First-principles data

crystal & space group & system & method & remark & result & lab value \\
\hline
orthorhombic ordered W$_{0.6}$Mo$_{0.4}$Si$_2$ & Fmmm & +1.5% strain applied along the [100] axis & DFT-PBEsol & - & unit-cell edge length a 4.593 Å; b-axis length 7.802 Å; c-axis length 22.59 Å; volumetric mass density 8.404 g cm⁻³; mean nearest-neighbour distance 2.583 Å; minimum first-shell coordination distance d$_{min}$ of Mo 2.591 Å & - \\
Ca2Sc2CAs2 & P-6m2 & +1.2% uniaxial strain along [0001] & DFT-PBEsol & - & unit-cell edge length a 3.947 Å; c-axis length 11.81 Å; volumetric mass density 3.459 g cm⁻³; mean nearest-neighbour distance 2.574 Å; minimum first-shell coordination distance d$_{min}$ of C 2.279 Å; longest C–neighbour distance in the first coordination sphere 2.553 Å & - \\
monoclinic AgTl$_2$CoF$_6$ & C2/m & - & PBE+U & - & unit-cell edge length a 10.67 Å; b-axis length 6.035 Å; c-axis length 6.035 Å; β angle of the conventional unit cell 124.2 degrees & - \\
In4GaPAs4 & I4mm & - & DFT-PBE & - & unit-cell edge length a 3.991 Å; c-axis length 28.26 Å; volumetric mass density 6.341 g cm⁻³; mean nearest-neighbour distance 2.745 Å & - \\
tetragonal Sr$_2$TiSnO$_6$ & P4/mmm & - & DFT-PBEsol & - & unit-cell edge length a 5.622 Å; c-axis length 3.994 Å; volumetric mass density 5.759 g cm⁻³; mean nearest-neighbour distance 2.130 Å; minimum first-shell coordination distance d$_{min}$ of Sn 1.997 Å; longest Sn–neighbour distance in the first coordination sphere 2.039 Å & - \\
Ga3AlSb4 & R3m & -1% uniaxial strain along [0001] & DFT-PBE & - & unit-cell edge length a 4.412 Å; c-axis length 42.55 Å; volumetric mass density 5.022 g cm⁻³; mean nearest-neighbour distance 2.679 Å; minimum first-shell coordination distance d$_{min}$ of Al 2.685 Å; longest Al–neighbour distance in the first coordination sphere 2.691 Å & - \\
monoclinic ordered Sn$_{0.25}$Ge$_{0.25}$Si$_{0.5}$O$_2$ & Pm & - & DFT-r2SCAN & - & unit-cell edge length a 4.355 Å; b-axis length 2.863 Å; c-axis length 8.863 Å; volumetric mass density 5.643 g cm⁻³; mean nearest-neighbour distance 1.829 Å; β angle of the conventional unit cell 90.11 degrees & - \\
VHI & P63/mmc & at 6 GPa & DFT-PBE & - & unit-cell edge length a 4.601 Å; c-axis length 6.848 Å; volumetric mass density 4.732 g cm⁻³; mean nearest-neighbour distance 2.027 Å; minimum first-shell coordination distance d$_{min}$ of H 1.712 Å; longest H–neighbour distance in the first coordination sphere 1.712 Å & - \\
monoclinic zinc pyroarsenate (Zn$_2$As$_2$O$_7$) & C2/m & +1.2% (010) biaxial strain & DFT-PBE & - & unit-cell edge length a 6.857 Å; b-axis length 8.500 Å; c-axis length 4.934 Å; volumetric mass density 4.689 g cm⁻³; mean nearest-neighbour distance 1.777 Å; minimum first-shell coordination distance d$_{min}$ of As 1.710 Å & - \\
tetragonal WTiO$_4$ & I$\bar{4}$m2 & under 5 GPa pressure & DFT-PBEsol & doubtful: the cell may not be fully relaxed & unit-cell edge length a 3.881 Å; c-axis length 8.400 Å; volumetric mass density 7.762 g cm⁻³; mean nearest-neighbour distance 1.941 Å; minimum first-shell coordination distance d$_{min}$ of Ti 1.941 Å; longest Ti–neighbour distance in the first coordination sphere 2.074 Å & - \\
orthorhombic Ta$_2$NbSi$_6$ & C222 & - & DFT-PBE & - & unit-cell edge length a 4.810 Å; b-axis length 8.335 Å; c-axis length 6.606 Å; volumetric mass density 7.816 g cm⁻³; mean nearest-neighbour distance 2.585 Å; minimum first-shell coordination distance d$_{min}$ of Si 2.569 Å & - \\
ZrTa7C8 & P2/m & at 7.5 GPa & DFT-r2SCAN & - & unit-cell edge length a 5.463 Å; b-axis length 3.156 Å; c-axis length 10.46 Å; volumetric mass density 13.59 g cm⁻³; mean nearest-neighbour distance 2.218 Å; minimum first-shell coordination distance d$_{min}$ of Ta 2.200 Å & - \\
rhombohedral ordered In$_{0.5}$Ga$_{0.5}$P$_{0.5}$As$_{0.5}$ & R3m & +3.6% (0001) biaxial strain & DFT-r2SCAN & - & unit-cell edge length a 4.236 Å; c-axis length 39.55 Å; volumetric mass density 4.707 g cm⁻³; mean nearest-neighbour distance 2.502 Å; minimum first-shell coordination distance d$_{min}$ of Ga 2.449 Å; longest Ga–neighbour distance in the first coordination sphere 2.555 Å & - \\
orthorhombic TiNbO$_4$ & Pmn2$_1$ & - & DFT-PBEsol & - & unit-cell edge length a 2.946 Å; b-axis length 9.469 Å; c-axis length 4.736 Å; volumetric mass density 5.146 g cm⁻³; mean nearest-neighbour distance 1.971 Å; minimum first-shell coordination distance d$_{min}$ of O 1.927 Å & - \\
ZrP & Fm-3m & - & DFT-r2SCAN & - & unit-cell edge length a 5.290 Å; volumetric mass density 5.482 g cm⁻³; mean nearest-neighbour distance 2.645 Å; minimum first-shell coordination distance d$_{min}$ of P 2.645 Å; longest P–neighbour distance in the first coordination sphere 2.645 Å & a = 5.27 Å (NaCl type), density 5.43 g/cm³ (α, X-ray) \\
orthorhombic Ca$_2$Mn$_2$CuO$_5$ & Cmmm & - & PBE+U & - & unit-cell edge length a 4.046 Å; b-axis length 19.96 Å; c-axis length 3.221 Å & - \\